First-principles data

Formula & Symmetry & Case & Method & Remark & Result \\
\hline
Ta₃IrRh₂(101) slab & P4/mmm & 11.0 Å film & DFT (r2SCAN) & - & mean NN distance 2.680 Å; film thickness (nucleus to nucleus) 10.00 Å; separation of the closest pair of atoms 2.602 Å \\
SrCo₂Ga₂(100) slab & I4/mmm & 6.2 Å film & DFT (LDA) & - & DOS within ~0.2 eV of EF 1.404 states/eV per atom; largest local spin magnetic moment μ_spin 1.037 Bohr magnetons \\
CN & Pnnm & - & GW (G0W0 from r²SCAN) & - & computed largest energy gap near the Fermi level 5.765 eV; computed occupied-unoccupied gap 5.765 eV \\
SiWO₅ & C2/c & - & hybrid DFT (HSE06) & - & computed largest energy gap near the Fermi level 3.847 eV; computed occupied-unoccupied gap 3.847 eV \\
LaPdBi₂(101) slab & P4/nmm & 8.4 Å film & DFT (r2SCAN) & - & mean NN distance 2.897 Å; film thickness (nucleus to nucleus) 8.077 Å; separation of the closest pair of atoms 2.714 Å \\
Ca₃Ag₃As₂Sb & P31m & neutral silver antisite on the arsenic site (Ag_{As}), 27-atom cell, from the pure elements & DFT (LDA) & doubtful: it includes the strain energy of another functional's geometry & formation energy E_f 2.6 eV \\
Ta₂Nb₅ & - & (0001) thin film, about 13 Å thick ({111} on the underlying cubic axes) & DFT (LDA) & - & DOS within ~0.2 eV of EF 1.199 states/eV per atom \\
MgCd₂SeTe₂ & P3m1 & neutral tellurium vacancy defect (Vac_{Te}) (site 1 of 4), 36-atom cell, from the pure elements & DFT (r2SCAN) & - & formation energy E_f 3.5 eV \\
La2Ta2O5Se2 & I4/mmm & (101) surface, 4.0 Å film & hybrid DFT (HSE06) & - & work function φ 2.8 eV \\
V₁₂Ge₃As & Fm3̄ & - & DFT (LDA) & - & DOS within ~0.4 eV of EF 1.241 states/eV per atom \\
BaNb₂O₆ & Pbam & - & MACE-MPA-0+D3(BJ) (machine-learned potential) & - & Voigt–Reuss–Hill shear modulus 50.63 GPa; Hill-averaged Young's modulus 133.0 GPa; VRH Poisson's ratio 0.314; polycrystalline longitudinal sound velocity 5.859 km/s; S-wave velocity of the polycrystalline material 3.054 km/s; Debye temperature derived from elastic moduli 419.6 K \\
monoclinic ZnWO₄ & - & iron replacing zinc (Fe_{Zn}), 1 in 4 & hybrid DFT (HSE06) & - & ΔE_sub -0.3 eV \\
LaYSc₂O₆(010) slab & Pmn2₁ & 11.5 Å film & r²SCAN+D3(BJ)-ATM & - & EA 1.7 eV \\
KCrO₂ & C2/m & platinum replacing chromium (Pt_{Cr}), 1 in 8 & revM11 & doubtful: the run may have ended in a false, metastable or unconverged electronic or spin state & net spin magnetisation per cell 2 Bohr magnetons \\
CuSn4 & P4/nbm & (101) surface, 8.6 Å film & HSEsol & - & computed band gap 0.0 eV \\
Ag4SbSe4 & C2/m & - & DFT-PBEsol & - & incompressibility 40 GPa \\
Zr₃Cr₂N₅(100) slab & C2/m & 8.8 Å film & PET-OMat-S (machine-learned potential) & - & surface energy σ 1.8 J m-2 \\
Y7CoI12 & R-3 & - & MACE-MPA-0 (machine-learned potential) & - & C44 9.11 GPa; VRH Poisson's ratio 0.210 \\
LaRuRhAs₂ & I4̄m2 & neutral lanthanum vacancy defect (Vac_{La}), 25-atom cell & DFT (r2SCAN) & - & DOS within ~0.4 eV of EF 0.483 states/eV per atom \\
LiH₂SeI & Pmma & antimony replacing selenium (Sb_{Se}), 1 in 8 & DD-r²SCANH & doubtful: the result may have an error that comes from the set-up or the analysis & largest local spin magnetic moment μ_spin 0.073 Bohr magnetons \\
Bi₂Pd & Fm3̄m & - & DFT (LDA) & - & DOS within ~0.2 eV of EF 0.382 states/eV per atom; average Fermi velocity 8.132 10⁵ m/s \\
In₁₆P₄SnAs₁₁ & P2 & - & DFT-PBEsol & - & computed occupied-unoccupied gap 0.000 eV \\
L21 CeCu₂In(110) slab & - & 4.7 Å film & DFT (r2SCAN) & - & DOS within ~0.2 eV of EF 2.201 states/eV per atom; degree of spin polarisation around EF 78.94 %; largest local spin magnetic moment μ_spin 0.881 Bohr magnetons \\
ordered Ga₀.₈Al₀.₂P₀.₂Sb₀.₈ & R3m & - & PET-OMAD-S (machine-learned potential) & without LO-TO splitting & highest-frequency Γ mode without LO–TO splitting 410 cm⁻¹ \\